First-principles data

| compound | space group | system | theory | remark | highest zone-center phonon [cm⁻¹] |
|---|---|---|---|---|---|
| Sc2FeCuCo4C2 | #139 | - | HSE06 | without LO-TO splitting | 740 |
| A15 V3Ir | - | ε = +3% along [001], all other strain components zero | HSE06 | without LO-TO splitting | 312 |